First-principles data

Ag6 Bi1 Sb1 (space group Pmm2)
functional: LDA (VWN)
remark: doubtful: it includes the strain energy of another functional's geometry
Ag3Sb–Ag3Bi mixing energy (Pmmn endmembers as reference): 6.554 meV atom⁻¹